Computed values

regular silicon-silicon bond near the interface of SiO2 on Si0.5Ge0.5(001) biaxially strained to match silicon, 1.6 Å into the Si0.5Ge0.5 from interface 1, total charge 0, reaction: Si-Si + NH3 → Si-NH2 + H-Si | r2SCAN (remark: one path at one site in one model; an end point may not be fully relaxed; not checked against measurements) | energy of the transition state relative to the neutral site alone and NH3 in the gas: 2.76 eV | energy of the final state relative to the neutral site alone and NH3 in the gas: 1.05 eV